Computed values

Formula & Symmetry & Case & Theory & Result \\
\hline
SrCo2(AsO4)2 & R-3 & at 300 K & r2SCAN+U & median free path (heat carriers) 1.2 nm; median speed (heat carriers) 1.8 km/s; median lifetime (heat carriers) 0.75 ps \\
mercury cadmium sulfide (HgCdS$_{2}$) & #115 & - & r2SCAN+rVV10 & energy of formation -0.49 eV/atom \\
Ge1 O6 Ta2 & #9 & temp. 300 K & r2SCAN meta-GGA & median free path (heat carriers) 64 nm; median speed (heat carriers) 2.7 km/s; median lifetime (heat carriers) 23 ps \\
As1 S3 Tl3 & #160 & - & r2SCAN+rVV10 and r2SCAN & strongest Raman line 355 cm-1; strongest Raman line percent of area 28; strongest Raman line efficiency 3600 ×10⁻⁹ per cm per sr; total Raman efficiency 13000 ×10⁻⁹ per cm per sr; mean electronic permittivity 8.96 \\